Formula & Symmetry & System & lab value & Functional & Remark & Result \\
\hline
Na2Ti6O13 & C2/m & - & band gap = 3.5 eV (powder) & hybrid DFT (HSE06) & - & theoretical energy band gap 4.70 eV \\
ZrO(OH)2·6H2O & Pm & treated as non-magnetic & - & r2SCAN+rVV10 & - & atomic volume 8.6 A^3/atom \\
Sr3Hg2 & P4/mbm & - & - & DFT (r2SCAN) & - & photon-energy span of the optically clear window above the lowest-lying plasmon mode 0.00 eV; hyperbolic bandwidth 0.00 eV; C*_ab 6; L* value 87; CIELAB red–green component 2; CIELAB yellow-blue coordinate b* -5 \\
Pb2Ta3S6 & P-3m1 & - & - & vdW-DF-cx & - & atomic volume 20.8 A^3/atom \\
Cs2Pb2O3 & R3m & - & - & DD-r2SCANH with spin-orbit coupling & - & theoretical energy band gap 4.66 eV \\
La2YAu2 & P4/mbm & - & - & DFT (r2SCAN) & - & ΔE_f -0.72 eV per atom \\
ThNI & P4/nmm & - & - & r2SCAN+D4 & - & minimum splitting between the top two valence bands near the VBM 0.00 eV; m_h* along the lightest direction 0.89 m_e; maximum eigenvalue of the hole effective-mass tensor 9.18 m_e; VB1–VB2 splitting at the VBM 0.73 eV; average in-plane hole effective mass 0.89 m_e \\
NiSi4 & P3m1 & - & - & PBEsol, harmonic & - & lowest zone-centre optic phonon wavenumber calculated with PBEsol (negative when imaginary) 51 cm⁻¹; PBEsol maximum zone-center phonon frequency without the nonanalytic term 496 cm⁻¹; lowest phonon frequency at cell-doubling q-points (PBEsol, negative if imaginary) 29 cm⁻¹; PBEsol minimum phonon frequency ω_min (negative if imaginary, otherwise set to 0) 0 cm⁻¹; highest phonon frequency calculated with PBEsol 496 cm⁻¹; average phonon frequency (PBEsol) 279 cm⁻¹ \\
Cu2GeTe3 & Imm2 & - & - & r2SCAN+rVV10 & - & net magnetization 0.00 μ_B/atom \\
Th2COCl2 & P-4m2 & - & - & r2SCAN+rVV10 & - & net magnetization 0.00 μ_B/atom \\
PbSb2O6-type CaSb2O6 & P-31m & carriers: electrons & - & PBEsol, with the gap widened to HSE06's & - & electronic part of the relative permittivity after widening the bandgap to that of HSE06 3.1; static dielectric constant with the band gap corrected to the HSE06 value 9.0 \\
Cd5Te4Cl2 & C2/c & - & - & r2SCAN+rVV10 & - & atomic volume 31.7 A^3/atom \\
Ag4I3Br & Pm-3m & - & - & hybrid DFT (HSE06) & - & theoretical energy band gap 1.43 eV \\
SrCa2Cd & Cmcm & wavelength: 532, thickness: 10 & - & PBEsol, from the optical spectrum & - & Drude plasma frequency 3.03 eV \\
Sr3OI3Cl & P-1 & - & - & an optimally tuned hybrid (PBE-based, with a spin-orbit correction) & - & theoretical difference between the minimum direct gap and the fundamental gap with the optimally tuned hybrid functional 0.00 eV \\
RbTl2BSe3 & P2_1/c & - & - & r2SCAN+rVV10 & - & net magnetization 0.00 μ_B/atom \\
Sc4AsS3 & I4/mmm & - & - & DFT (r2SCAN) & - & hyperbolic bandwidth 0.00 eV; C*_ab 29; L* value 47; CIELAB red–green component 29; CIELAB yellow-blue coordinate b* -5; minimum ħω_p over polarizations 5.08 eV \\
GaSbO4 & Cmmm & - & GaSbO4 (tetragonal, P42/mnm): density = 6.57 g/cm³ (powder, from lattice parameters, X-ray density) & hybrid DFT (HSE06) & - & theoretical minimum direct band gap 3.16 eV; D_calc 6.58 g/cm³; ΔE vs. competing phases -99 meV per atom \\
Ba4P2I & R-3m & - & - & optB86b-vdW & - & ΔE_f -1.25 eV per atom \\
Ba2Nb3VO12 & P1 & - & - & DFT (r2SCAN) & - & D_calc 5.39 g/cm³; ΔE vs. competing phases 19 meV per atom; E_coh 6.49 eV per atom \\
RaPt2O4 & Pnma & - & - & DFT (r2SCAN) & - & atomic volume 16.4 A^3/atom \\
BiH3F6 & R3 & - & - & hybrid DFT (HSE06) & - & theoretical minimum direct band gap 8.07 eV; D_calc 4.32 g/cm³; ΔE vs. competing phases 17 meV per atom \\
SrRu2 & Fd-3m & - & - & DFT (r2SCAN) & - & ΔE_f 0.34 eV per atom \\
NaZnMoO4(OH) & P212121 & - & NaZnMoO4(OH) (Pnma): density = 3.965 g/cm³ (single crystal, calculated from lattice parameters, X-ray) & r2SCAN+rVV10 & - & D_calc 4.10 g/cm³; ΔE vs. competing phases -2 meV per atom; E_coh 4.74 eV per atom \\
LaRuH5 & Immm & - & - & strained cells' levels (r2SCAN, without spin-orbit coupling) & - & hole deformation potential Ξ_h 1.8 eV \\
delafossite CuAlO2 & R-3m & - & - & DD-r2SCANH with spin-orbit coupling & - & theoretical energy band gap 3.95 eV \\
Ti3VC4 & Pm-3m & - & - & DFT (r2SCAN) & - & r2SCAN electron-phonon resistivity at 300 K in the lowest-resistivity direction 29.54 micro-ohm cm; resistivity ratio of the least conductive to the most conductive direction at the r2SCAN level 1; phonon contribution to the resistivity at 77 K (Ziman formula, r2SCAN meta-GGA) 2.46 micro-ohm cm; temperature coefficient of resistivity (TCR) due to electron-phonon scattering at 300 K 0.45 % per K; Drude momentum relaxation time at T = 300 K calculated with r²SCAN 8.4 fs; r2SCAN plasma frequency 4.45 eV \\
NaInI4 & Pmn2_1 & - & - & r2SCAN+rVV10 & without LO-TO splitting & highest optical phonon frequency at Γ 196 cm⁻¹ \\
TlAgHfTe3 & Cmcm & - & - & DFT (r2SCAN) & - & atomic volume 29.8 A^3/atom \\
LiRuO2 & Pnnm & - & - & r2SCAN, for the best-conducting or the mean polarisation & - & energy of the first plasmon for the polarisation of highest conductivity or averaged over polarisations 9.92 eV \\
CaZn2AsP & P3m1 & - & - & DFT (r2SCAN) & - & net magnetization 0.00 μ_B/atom \\
Cs2SnP2O7 & P4bm & - & - & hybrid DFT (HSE06) & - & theoretical energy band gap 4.68 eV \\